{"formula": "Ag4Zn3", "sg": "P6/mmm", "case": "Au substituting for Ag (14-fold site), 25% Au-doped", "xc": "r2SCAN meta-GGA", "remark": "doubtful: the cells may differ in a second way, such as a distortion that only some of them made, so their differences needn't come from the stated change", "density of states within about 0.4 eV of the Fermi energy [states/eV per atom]": 0.297}
{"formula": "CuMnSnSe4", "sg": "Imma", "case": "neutral vacant Cu site, supercell of 28 atoms", "xc": "DFT (PBEsol)", "density of states within about 0.4 eV of the Fermi energy [states/eV per atom]": 0.391, "spin polarisation of the electronic states near the Fermi level [%]": -14.06, "total magnetic moment per cell [Bohr magnetons]": 11.05, "maximum local spin moment [Bohr magnetons]": 3.043}
{"formula": "RhZn7", "sg": "Fm-3m", "case": "Ir substituting for Rh, on 1 of 4 sublattice sites", "xc": "r2SCAN meta-GGA", "lattice parameter a [Å]": 7.601, "average distance from the impurity site to the 12 nearest atoms [Å]": 2.692, "relative change in volume per atom [%]": 0.105}
{"formula": "MgZrNb2O8", "sg": "C2", "case": "neutral Mg-on-Nb antisite defect (site 2 of 2), supercell of 24 atoms", "xc": "r2SCAN meta-GGA", "theoretical widest band gap in the vicinity of the Fermi level [eV]": 2.744, "theoretical gap between the highest occupied and lowest unoccupied levels [eV]": 0.000}
{"formula": "Cu2P(111)", "sg": "Fm-3m", "case": "15.6 Å slab", "xc": "BLYP", "density of states within about 0.2 eV of the Fermi energy [states/eV per atom]": 0.450}
{"formula": "V2CoPd", "sg": "P4/mmm", "xc": "DFT (PBEsol)", "theoretical band gap Eg [eV]": 0.00}
{"formula": "BaNi2SnSb", "sg": "P4/nmm", "xc": "PET-OMat-S (machine-learned potential)", "remark": "without LO-TO splitting", "top zone-centre optical mode [cm⁻¹]": 175}
{"formula": "Sc5Se8", "sg": "C2/m", "xc": "DFT (PBEsol)", "density of states within about 0.4 eV of the Fermi energy [states/eV per atom]": 0.316}
{"formula": "TaRuGe(11-20)", "sg": "P-6m2", "case": "4.3 Å slab", "xc": "r²SCAN+rVV10", "remark": "doubtful: it includes the strain energy of another functional's geometry", "surface energy [J/m²]": 2.36}
{"formula": "RbNbAsO5Cl(100)", "sg": "P4/nmm", "case": "10.0 Å slab", "xc": "HSE06 hybrid DFT", "average nearest-neighbor distance ⟨dNN⟩ [Å]": 1.908, "film thickness t from the outermost nuclear positions [Å]": 9.818, "separation of the closest pair of atoms [Å]": 1.621}
{"formula": "Pd3AuIn(100)", "sg": "Cmcm", "case": "9.2 Å slab", "xc": "DFT (PBEsol)", "surface energy [J/m²]": 1.35}
{"formula": "Na2MgZrSe4", "sg": "P2/m", "case": "neutral Mg vacancy, 32-atom cell, from the pure elements", "xc": "vdW-DF-C09", "remark": "doubtful: it includes the strain energy of another functional's geometry", "formation enthalpy [eV]": 4.63}
{"formula": "ordered In0.25Ga0.75As0.25P0.25Sb0.5", "sg": "I212121", "xc": "HSE06 hybrid DFT", "atomic volume [Å³/atom]": 26.5}
{"formula": "Mg2ScCu(100)", "sg": "I4/mmm", "case": "6.7 Å slab", "xc": "r2SCAN meta-GGA", "remark": "doubtful", "density of states within about 0.2 eV of the Fermi energy [states/eV per atom]": 0.644}
{"formula": "V2RhPt", "sg": "Cmmm", "xc": "DFT (PBEsol)", "density of states within about 0.4 eV of the Fermi energy [states/eV per atom]": 0.886}
{"formula": "ε-Fe", "case": "substitutional Sc, on 1 of 36 sublattice sites", "xc": "OFR2", "density of states within about 0.4 eV of the Fermi energy [states/eV per atom]": 1.100, "spin polarisation of the electronic states near the Fermi level [%]": -65.69, "total magnetic moment per cell [Bohr magnetons]": 91.67, "maximum local spin moment [Bohr magnetons]": 2.713}
{"formula": "PbTi3O7", "sg": "P21/m", "case": "Sc substituting for Ti (site 3 of 3), on 1 of 12 sublattice sites", "xc": "r²SCAN+rVV10", "remark": "doubtful: it includes the strain energy of another functional's geometry", "energy of substitution [eV]": 1.04}
{"formula": "FeRh2Ge", "sg": "I4/mmm", "xc": "DFT-LDA", "net magnetic moment μ [μB per atom]": 0.88, "expt.": "FeRh2Ge (phase not stated): saturation moment per atom 0.547 μB (77 K, in 3 kOe)"}
{"formula": "BaSr3Pd(100)", "sg": "I4mm", "case": "6.0 Å slab", "xc": "DFT (PBEsol)", "work function Φ [eV]": 2.45}
{"formula": "MgGeSn2O6", "sg": "R3", "xc": "r2SCAN meta-GGA", "lattice parameter a [Å]": 5.392, "unit-cell edge length c [Å]": 14.60}
{"formula": "MoWRe2S4Te4", "sg": "Cm", "xc": "rVV10", "atomic volume [Å³/atom]": 22.5}
{"formula": "SbAt3", "sg": "R-3", "case": "nanosheet, 2-layer stack", "xc": "HSE03", "valence band maximum below the vacuum level [eV]": 6.02}
{"formula": "Zr2MoGe2", "sg": "P4/mbm", "xc": "PET-OMat-S (machine-learned potential)", "bulk modulus K [GPa]": 147}
{"formula": "Ru4Ir4Ni", "sg": "I4/mmm", "xc": "DFT (PBEsol)", "bulk modulus K [GPa]": 347}
{"formula": "Mg3HgTe3Se", "sg": "R3m", "xc": "PBEsol+D3", "direction-averaged hole mass mh (harmonic mean) [m_0]": 0.290, "mixing energy relative to Mg3HgTe4 and Mg3HgSe4 in the P-43m structure [meV/atom]": 7.801}
{"formula": "Hf2GeAs3", "sg": "P-4m2", "case": "neutral vacant Hf site, 24-atom simulation cell, with respect to the elemental phases", "xc": "r2SCAN meta-GGA", "formation enthalpy [eV]": 4.74}
{"formula": "ordered Mg0.5Cd0.5Se0.5Te0.5(11-20)", "sg": "R3m", "case": "11.0 Å slab", "xc": "DFT-LDA", "remark": "doubtful: it includes the strain energy of another functional's geometry", "surface energy [J/m²]": 0.40}
{"formula": "chalcopyrite CdGeAs2", "sg": "I-42d", "case": "Li substituting for Cd, 1 in 8", "xc": "DFT (PBEsol)", "theoretical gap between the highest occupied and lowest unoccupied levels [eV]": 0.000}
{"formula": "Mg2Pd2In3(100)", "sg": "C2/m", "case": "4.6 Å slab", "xc": "r²SCAN+SOC", "remark": "doubtful: it includes the strain energy of another functional's geometry", "surface energy [J/m²]": 0.96}
{"formula": "TaWAs2", "sg": "Amm2", "xc": "rVV10", "remark": "doubtful: it includes the strain energy of another functional's geometry", "formation energy per atom [eV atom⁻¹]": 0.05}
{"formula": "Cd2GeSe4", "sg": "I-4", "case": "As substituting for Se, on 1 of 20 sublattice sites", "xc": "r²SCAN+D3(BJ)", "total magnetic moment per cell [Bohr magnetons]": 1, "maximum local spin moment [Bohr magnetons]": 0.406}
{"formula": "Cd2OSe", "sg": "I-42d", "case": "Bi substituting for Cd, 1 in 16", "xc": "r2SCAN meta-GGA", "lattice parameter a [Å]": 5.632, "unit-cell edge length c [Å]": 11.08, "average distance from the impurity site to the 2 nearest atoms [Å]": 2.334, "relative change in volume per atom [%]": 1.862}